According to PET-MAD (a learned potential), boron diffusion via O-Si⁴⁺-O around site 58 (Si-O-Si bond angles of 127° and 158°) in amorphous SiO2 in the presence of an O vacancy has an energy change in the hop of 0.746 eV and a migration barrier of 1.79 eV.

At the hybrid DFT (HSE06) level, a single carbon atom migrating along the O–Si⁴⁺–O linkage around site 8 (Si–O–Si angles 129° and 153°) at the model A Si(110)–SiO2 interface subjected to +5.2% strain shows an energy change in the hop of -0.718 eV and a migration barrier of 1.89 eV.